DFT results

Task: estimate the r2SCAN result for a Zr-for-Se substitution in strontium selenite [Pnma] (1/8 substitution).
Answer: substitution energy E_sub -5.40 eV